Task: estimate the r²SCAN+rVV10 result for a free-standing (110) slab of monoclinic (P21/c) Hf$_{0.5}$Zr$_{0.5}$O$_{2}$ with 6 cation layers (Hf and Zr in alternate planes, bare) (remark: not checked against measurements).
Answer: surface stress f$_{xx}$ (x along the 5.27 Å cell edge, tensile > 0) -2.51 N/m, surface stress σ$_{s}$ perpendicular to the 5.27 Å cell vector (negative if compressive) 1.76 N/m and absolute value of the shear surface stress τ$_{xy}$ with x parallel to the 5.27 Å lattice vector 0.15 N/m